{"formula": "(10-13) GB in Ru modeled in a cell enlarged by a factor of 2 with S substituting for Ru at both the large- and small-Voronoi-volume sites", "xc": "DFT (r2SCAN)", "segregation energy normalised per defect [eV]": -0.63, "excess volume [Å]": 0.799, "specific grain boundary resistance [fΩ m²]": 0.6836}
{"formula": "O2 on a monolayer of Cu on Ru(0001), with oxygen at 3/8 ML, beside the pair", "xc": "the mean of r²SCAN and BEEF-vdW", "O2 dissociation energy barrier ΔE‡ [eV]": 0.43, "energy of dissociative adsorption of O2 [eV]": 0.09, "work function before O2 adsorption [eV]": 6.26}
{"formula": "substitutional Al on Ge site 6 (3 Ti, 1 Ge and 2 Si neighbors) in the amorphous Ti0.33(Si,Ge)0.67 contact film on Si0.5Ge0.5 (sample 3)", "xc": "PET-MAD (a learned potential, unrelaxed)", "impurity segregation energy from the bulk [eV]": -0.13}
{"formula": "O2/Re(0001) with 3/8 ML coadsorbed oxygen (distant from the pair)", "xc": "HSE06 (our DFT code)", "O2 dissociation energy barrier ΔE‡ [eV]": 0.03, "energy of dissociative adsorption of O2 [eV]": -7.11, "work function before O2 adsorption [eV]": 5.47}
{"formula": "Σ = 5 (210) boundary in copper containing carbon in interstitial void 1", "xc": "PET-MAD (a learned potential)", "segregation energy normalised per defect [eV]": -0.554, "excess volume [Å]": 0.466}
{"formula": "Σ19 grain boundary on the (116) plane of molybdenum with oxygen in interstitial hole 2", "xc": "LDA (SIESTA, on a learned potential's structure, basis: double-ζ polarised, transmission mesh ang: 130)", "specific grain boundary resistance [fΩ m²]": 0.8767}
{"formula": "Sb-for-Si substitution at plane 3, site 4 (4-fold coordinated by Si) in a-Ti0.50Si0.50-on-Si contact sample 14", "xc": "HSE06 (VASP, unrelaxed)", "impurity segregation energy from the bulk [eV]": -0.672, "electron injection barrier shift [eV]": -0.408}
{"formula": "P-doped Si0.5Ge0.5/a-Ti0.62(Si,Ge)0.38 contact (dopant replacing Si in plane 1, site 4, coordination 2 Ti + 3 Ge, sample 1)", "xc": "PET-MAD (a learned potential, unrelaxed)", "impurity segregation energy from the bulk [eV]": -0.649}
{"formula": "Σ13(510) grain boundary in W with H at interstitial site 1 and S at the roomy substitutional site", "xc": "PET-MAD (a learned potential)", "segregation energy normalised per defect [eV]": -1.44, "excess volume [Å]": 1.23}
{"formula": "Sn for Si in plane 2 (site 3, with 2 Ti and 3 Si as neighbours) at a contact of amorphous Ti0.50Si0.50 on Si, sample 23", "xc": "DFT (r2SCAN)", "ΔV on dopant incorporation [Å^3]": 8.09, "energy retained once the dopant has been removed [eV]": 0.00043, "absolute residual volume change after dopant removal [Å^3]": 0.050}
{"formula": "sample 9 of Si0.5Ge0.5 contacted by amorphous Ti0.50(Si,Ge)0.50 with the Si atom at site 2 of plane 4 (adjacent to 1 Ge and 3 Si) replaced by As", "xc": "HSE06 + spin-orbit coupling", "impurity segregation energy from the bulk [eV]": -0.298, "electron injection barrier shift [eV]": -0.681}
{"formula": "O adsorbed on monolayer Tc on Pt(111) under +2% strain", "xc": "PET-MAD (a learned potential)", "O adatom adsorption energy (1/4 ML) [eV]": -4.99, "ΔE_ads(O, 1/4 → 1/2 ML) [eV]": -4.55, "ΔE_ads(O, 1/2 → 1 ML) [eV]": -3.84, "perpendicular O vibrational frequency at 1/4 ML [1/cm]": 489}
{"formula": "model 2 of the Σ17(410) Mo grain boundary", "xc": "PET-MAD (a learned potential)", "grain boundary energy [J m-2]": 2.07, "excess volume [Å]": 0.212}
{"formula": "sample 13 of Si0.5Ge0.5 contacted by amorphous Ti0.50(Si,Ge)0.50 with the Si atom at site 2 of plane 3 (adjacent to 1 Ge and 3 Si) replaced by Se", "xc": "HSE06 (our DFT code, unrelaxed)", "impurity segregation energy from the bulk [eV]": -0.948, "electron injection barrier shift [eV]": -0.508}
{"formula": "GaCl + H3Si–AsH2 insertion reaction", "xc": "CCSD(T) at the basis limit", "E(separated reactants) − E(complex) [kJ/mol]": 14.76, "insertion TS energy relative to isolated reactants [kJ/mol]": 134.60, "ΔE of reaction [kJ/mol]": -36.97}
{"formula": "Σ13(510) grain boundary in Cu with S in hole 1 and O in hole 3 and its roomy atom taken out and its tight atom taken out", "xc": "PET-MAD (a learned potential)", "segregation energy normalised per defect [eV]": -0.943, "excess volume [Å]": 1.28}